Simulation summary

r²SCANh run on RbTaF6 (rubidium hexafluorotantalate) [Fm-3m], uniaxially strained by +1% along [111] finished: theoretical E_gap = 8.29 eV